{"compound": "NiCp2 adsorbed on Ni/Si-terminated NiSi(111) precovered with 1.9 (Cp) per nm²", "system": "A = 1.54 nm²", "method": "optB88-vdW//rev-vdW-DF2", "remark": "the same calculation in rev-vdW-DF2 missed its lab check on clean surfaces", "adsorption energy (negative if bound) [eV]": -1.65, "change in adsorption energy from the clean surface (positive if weaker) [eV]": 0.25}